formula, space group, functional, result
K7 O24 Rb1 Ta8, "Pm-3m, no. 221", r2SCAN, ΔE_f -2.92 eV atom⁻¹
Ni1 O3 Pt1, "C2/m, no. 12", r2SCAN+U, maximum magnetic moment on an individual atom 1.70 Bohr magnetons; J_s 0.00 T; energy of the lowest non-ferromagnetic order relative to the ferromagnetic state -19 meV per magnetic atom